LAK on r2SCAN geometries run on hydrogen-doped rutile GeO₂ (P42/mnm), 2.08% O-site substitution, 1.5×10²¹ cm⁻³, neutral dopants on a regular lattice, r2SCAN cell of the dopant-free crystal, SOC off (remark: not checked against measurements; the Fermi level is uncertain) finished: Fermi energy measured from the bottom of the conduction band = 0.814 eV
HSE06 run on 4H-SiC (P63mc), Al on Si's site next to Cl on C's site, 4H polytype, charge +1, spin 1/2, on the hexagonal site of C and the hexagonal site of Si, about Cs symmetry, nucleus: Al with 3 C at 1.91 Å and 1 Cl at 2.30 Å, part of the defect, 3.88 Å from the atom with the most spin (remark: the isotropic part lacks core polarization) finished: principal ²⁷Al hyperfine coupling of smallest magnitude = 0.60 MHz, principal ²⁷Al hyperfine coupling of second-largest magnitude = 0.63 MHz, largest-magnitude principal component of A(²⁷Al) = 0.94 MHz